Relaxed structures from a DFT study of these cases:
- bulk polar (Pca21) HfO2; stress-free
- bulk bcc W; stress-free
- a shorted capacitor of polar (Pca21) HfO2 (001) between W(110) electrodes; 8 cation planes thick, bcc W strained to fit the film, abrupt single-domain model

They can include metastable forms, forms that only their symmetry keeps from distorting, and reference structures, such as a clean host or a free molecule. Many lattices were held, and may come from another functional. Learned potentials proposed many of the starting structures, and made any amorphous part.

A periodic stack of film and electrode (48 Hf, 93 O and 55 W atoms), relaxed in r2SCAN+rVV10 with its third lattice vector free:
196
Lattice="5.2214 0 0 0 15.0354 0 -0.0922 6.02 31.5371" pbc="T T T"
Hf 5.063 4.995 0.035
O 0.773 1.599 0.558
O 3.356 5.973 0.645
O 3.348 10.987 0.658
O 0.755 11.587 0.727
O 3.429 0.973 0.772
O 0.821 6.569 0.793
O 1.413 3.946 1.076
O 3.971 8.552 1.124
O 1.367 9.033 1.143
O 4.008 3.59 1.181
O 3.968 13.553 1.153
O 1.362 14.056 1.15
Hf 0.161 2.553 2.4
Hf 2.739 4.968 2.425
Hf 0.156 7.649 2.448
Hf 2.762 9.978 2.415
Hf 0.157 12.624 2.437
Hf 2.776 14.926 2.461
O 1.908 1.608 3.125
O 4.49 5.945 3.142
O 4.525 0.91 3.18
O 1.883 6.622 3.215
O 4.513 10.94 3.161
O 1.91 11.65 3.172
O 1.174 3.954 3.64
O 3.79 3.594 3.676
O 3.805 8.599 3.688
O 1.206 8.994 3.699
O 3.828 13.588 3.705
O 1.212 13.994 3.696
Hf 2.428 2.607 4.934
Hf 5.033 4.945 4.933
Hf 2.423 7.63 4.972
Hf 5.028 9.953 4.963
Hf 2.424 12.623 4.97
Hf 5.042 14.957 4.972
O 3.281 15.946 5.648
O 0.68 1.63 5.654
O 3.3 5.935 5.677
O 0.68 6.631 5.687
O 3.283 10.925 5.674
O 0.666 11.653 5.656
O 3.989 3.578 6.205
O 1.38 3.982 6.194
O 3.983 8.58 6.23
O 1.367 8.99 6.237
O 3.978 13.595 6.218
O 1.369 13.999 6.213
Hf 0.162 2.616 7.46
Hf 2.771 4.945 7.47
Hf 0.161 7.622 7.491
Hf 2.773 9.944 7.492
Hf 0.149 12.622 7.474
Hf 2.762 14.966 7.468
O 1.916 11.657 8.146
O 4.527 15.944 8.141
O 1.909 1.639 8.172
O 4.512 5.929 8.205
O 1.902 6.629 8.216
O 4.526 10.912 8.174
O 3.823 3.579 8.739
O 1.212 3.982 8.739
O 3.817 13.595 8.721
O 1.211 14 8.713
O 3.827 8.57 8.761
O 1.215 8.983 8.771
Hf 2.422 2.623 9.99
Hf 5.044 4.944 10.002
Hf 2.425 7.635 10.025
Hf 5.021 9.942 10.018
Hf 2.418 12.616 9.974
Hf 5.037 14.962 9.96
O 3.245 10.889 10.649
O 0.634 11.678 10.616
O 3.276 15.94 10.628
O 3.306 5.937 10.742
O 0.666 16.672 10.692
O 0.696 6.623 10.767
O 3.971 13.596 11.218
O 1.346 14.003 11.207
O 3.993 3.583 11.27
O 1.38 3.986 11.282
O 3.97 8.563 11.297
O 1.364 8.99 11.307
Hf 2.747 14.956 12.427
Hf 0.177 2.608 12.518
Hf 2.787 4.962 12.526
Hf 2.783 9.978 12.546
Hf 0.145 12.613 12.474
Hf 0.178 7.648 12.555
O 1.955 11.746 13.029
O 4.59 10.845 13.059
O 4.479 15.949 13.161
O 1.953 16.692 13.156
O 4.52 5.949 13.328
O 1.919 6.642 13.33
O 3.785 13.602 13.717
O 1.205 14.049 13.71
O 3.871 3.568 13.789
O 1.273 4.015 13.821
O 3.88 8.558 13.833
O 1.242 9.015 13.855
Hf 4.992 14.917 14.934
Hf 2.335 12.667 14.982
Hf 2.371 17.628 15.025
Hf 5.027 4.882 15.056
Hf 2.435 7.744 15.1
Hf 4.981 10.018 15.062
O 3.094 10.844 15.338
O 0.494 11.84 15.351
O 0.657 16.643 15.456
O 1.13 6.316 15.98
O 3.735 6.247 16.057
O 3.5 16.182 16.072
O 3.725 3.744 16.244
O 3.834 13.632 16.203
O 1.23 14.151 16.244
O 1.152 3.773 16.377
O 3.832 8.715 16.373
O 1.187 8.92 16.386
Hf 5.119 7.392 17.348
Hf 4.969 17.429 17.308
Hf 2.425 5.096 17.366
Hf 2.671 10.154 17.438
Hf 0.08 12.75 17.423
O 2.016 12.075 17.58
Hf 2.747 14.841 17.55
O 4.594 10.872 17.65
O 1.372 16.38 18.121
W 0.548 5.502 19.74
W 3.458 4.11 19.844
W 2.84 6.907 19.758
W 4.709 10.911 19.795
W 1.943 12.352 19.754
W 1.083 17.8 19.821
W 4.244 13.754 19.886
W 1.35 15.069 19.912
W 3.84 16.477 19.925
W -0.024 8.225 20.003
W 2.357 9.56 20.05
W 1.913 4.834 22.019
W 0.481 13.007 22.045
W 4.282 6.172 22.061
W 1.435 7.523 22.098
W 3.806 8.92 22.116
W 0.94 10.322 22.11
W 3.329 11.674 22.065
W 2.842 14.38 22.084
W 0.014 15.773 22.078
W 2.38 17.132 22.059
W 4.773 18.514 22.053
W 0.484 5.505 24.27
W 2.856 6.864 24.286
W 0.012 8.229 24.31
W 2.383 9.604 24.304
W 4.754 10.983 24.293
W 1.911 12.352 24.304
W 4.285 13.711 24.301
W 1.431 15.064 24.282
W 3.814 16.443 24.293
W 0.964 17.812 24.27
W 3.327 19.174 24.26
W 4.26 6.191 26.506
W 1.424 7.565 26.529
W 0.942 10.271 26.507
W 3.315 11.643 26.513
W 0.482 13.052 26.545
W 2.855 14.399 26.539
W -0.003 15.761 26.54
W 2.363 17.109 26.478
W 4.765 18.496 26.473
W 1.906 19.85 26.471
W 3.792 8.893 26.55
W 0.533 5.538 28.58
W 1.997 12.291 28.598
W 3.764 16.529 28.649
W 3.284 19.076 28.575
W 4.808 10.984 28.655
W 1.413 15.175 28.746
W 2.858 6.788 28.782
W 5.135 8.082 28.79
W 2.328 9.465 28.752
W 4.272 13.601 28.81
W 0.863 17.795 28.758
O 1.244 10.915 30.011
O 4.023 9.69 30.149
O 3.222 15.149 30.144
O 0.582 19.376 30.287
O 3.157 20.259 30.31
O 0.478 14.324 30.383
Hf 2.312 13.644 31.438
Hf 4.913 20.958 31.42
Hf 2.443 8.546 31.509
Hf 4.93 16.011 31.461
Hf 2.291 18.663 31.451

A periodic stack of film and electrode (48 Hf, 93 O and 55 W atoms), relaxed in r2SCAN+rVV10 with its third lattice vector free:
196
Lattice="5.2214 0 0 0 15.0354 0 -2.391 -5.4477 31.6161" pbc="T T T"
Hf 2.392 2.558 0.016
O 0.659 1.633 0.585
O 3.301 6.004 0.687
O 0.726 6.679 0.688
O 3.321 11.013 0.671
O 3.341 0.976 0.771
O 0.714 11.627 0.765
O 3.923 3.596 1.067
O 1.312 4.035 1.061
O 1.343 9.064 1.083
O 3.967 8.601 1.152
O 3.921 13.574 1.202
O 1.304 14.093 1.19
Hf 0.073 2.607 2.405
Hf 2.694 4.976 2.43
Hf 2.726 10.013 2.435
Hf 2.729 -0.062 2.499
Hf 0.107 7.655 2.461
Hf 0.116 12.663 2.496
O 1.839 1.661 3.101
O 4.459 5.95 3.122
O 1.855 6.662 3.148
O 4.474 0.939 3.186
O 4.469 10.962 3.163
O 1.876 11.69 3.183
O 3.75 3.597 3.639
O 1.131 3.991 3.635
O 3.765 8.618 3.683
O 1.163 9.027 3.666
O 3.788 13.616 3.738
O 1.174 14.035 3.734
Hf 2.368 2.625 4.941
Hf -0.239 4.964 4.943
Hf -0.236 -0.054 5.009
Hf 2.378 7.65 4.964
Hf -0.235 9.978 4.975
Hf 2.378 12.657 5.011
O 3.216 0.918 5.643
O 0.624 1.664 5.637
O 3.229 5.931 5.619
O 0.613 6.675 5.62
O 3.235 10.943 5.658
O 0.617 11.689 5.661
O 3.928 3.582 6.183
O 1.318 4.008 6.181
O 3.928 8.596 6.211
O 1.318 9.019 6.206
O 1.312 -1.003 6.254
O 3.923 13.611 6.254
Hf 2.726 -0.054 7.512
Hf 0.111 2.631 7.472
Hf 2.723 4.954 7.463
Hf 0.113 7.641 7.476
Hf 2.724 9.971 7.491
Hf 0.117 12.657 7.516
O 4.493 0.91 8.146
O 1.873 1.669 8.14
O 4.485 5.919 8.124
O 1.878 6.676 8.123
O 4.488 10.933 8.151
O 1.88 11.692 8.161
O 3.785 3.58 8.716
O 1.177 4.007 8.714
O 3.79 8.592 8.729
O 1.175 9.015 8.726
O 3.794 -1.43 8.765
O 1.186 -1.003 8.77
Hf -0.234 -0.059 10.025
Hf 2.377 2.626 9.992
Hf -0.235 4.95 9.981
Hf 2.379 7.641 9.985
Hf -0.229 9.973 10
Hf 2.38 12.661 10.03
O 3.215 0.896 10.646
O 0.607 1.677 10.633
O 3.221 5.913 10.63
O 0.607 6.682 10.621
O 3.22 10.923 10.642
O 0.61 11.701 10.66
O 3.925 3.574 11.238
O 1.309 4.009 11.237
O 3.921 8.59 11.243
O 1.318 9.018 11.238
O 3.923 -1.439 11.284
O 1.311 -0.998 11.297
Hf 2.747 -0.049 12.54
Hf 0.121 2.622 12.505
Hf 2.732 4.943 12.491
Hf 0.117 7.638 12.483
Hf 2.732 9.973 12.505
Hf 0.136 12.658 12.543
O -0.68 0.861 13.112
O 1.919 1.711 13.098
O -0.722 5.905 13.118
O 1.885 6.683 13.109
O -0.69 10.891 13.106
O 1.924 11.726 13.135
O 1.198 9.014 13.745
O 3.835 -1.452 13.807
O 1.227 -0.981 13.844
O 3.8 3.566 13.759
O 1.187 4.025 13.763
O 3.807 8.571 13.768
Hf 2.391 -2.359 15.049
Hf -0.227 -0.046 15.047
Hf 2.345 2.671 15.004
Hf -0.258 4.965 15.002
Hf 2.364 7.589 14.981
Hf -0.23 9.937 14.976
O 3.181 0.894 15.5
O 0.582 1.722 15.509
O 3.236 10.904 15.547
O 0.602 11.718 15.543
O 3.162 5.851 15.575
O 0.567 6.687 15.614
O 3.874 -1.359 16.337
O 3.889 3.549 16.307
O 1.222 4.072 16.327
O 3.864 8.618 16.325
O 1.302 8.921 16.265
O 1.274 -1.054 16.475
Hf -0.004 -2.499 17.465
Hf 2.732 0.111 17.457
Hf 0.126 2.65 17.494
Hf 0.068 7.699 17.511
Hf 2.659 9.96 17.471
Hf 2.763 4.806 17.552
O -0.533 0.765 17.819
O 2.065 2 17.78
O 0.767 10.714 17.904
O 3.311 11.817 17.942
O -1.119 6.191 17.986
O 1.468 6.314 18.348
W -0.375 0.767 19.908
W 2.092 2.242 19.889
W 0.712 10.376 19.914
W 3.169 -3.207 19.954
W -1.187 6.311 20.043
W 1.315 7.684 20.049
W -0.813 3.567 20.084
W 1.511 4.927 20.069
W 3.631 9.035 20.072
W 0.235 -1.874 20.236
W 2.554 -0.536 20.222
W 0.678 2.864 22.227
W 3.04 4.244 22.241
W -0.234 8.367 22.236
W 2.13 9.747 22.224
W 1.647 -2.614 22.29
W -1.213 -1.201 22.302
W 1.152 0.21 22.284
W 3.525 1.535 22.258
W 0.214 5.629 22.253
W 2.593 6.982 22.253
W -0.718 11.085 22.264
W 1.171 7.677 24.446
W -1.68 9.047 24.439
W 3.069 -3.263 24.475
W 0.224 -1.882 24.49
W 2.581 -0.52 24.497
W -0.273 0.853 24.491
W 2.105 2.22 24.49
W -0.744 3.571 24.466
W 1.628 4.929 24.47
W -1.214 6.304 24.462
W 0.688 10.404 24.462
W 2.598 6.986 26.645
W -0.718 -3.92 26.683
W 1.646 -2.592 26.709
W -1.206 -1.225 26.696
W 1.159 0.169 26.712
W -1.695 1.531 26.727
W 0.674 2.877 26.721
W 3.045 4.245 26.721
W 0.192 5.605 26.664
W -0.253 8.356 26.656
W 2.112 9.738 26.68
W -1.638 9.119 28.729
W 2.569 -0.53 28.85
W 1.594 5.009 28.799
W 1.104 7.601 28.771
W 0.725 -4.632 28.926
W -2.165 -3.309 28.948
W 0.229 -1.957 28.918
W -0.284 0.775 28.888
W -0.775 3.567 28.945
W -1.299 6.328 28.912
W 2.078 2.177 29.002
O 1.037 3.65 30.292
O -1.735 7.913 30.399
O 0.845 8.81 30.44
Hf 2.593 -0.368 31.612
Hf 0.021 2.204 31.571
Hf 2.625 4.585 31.587
Hf -0.037 7.226 31.606
Hf 2.56 9.511 31.562
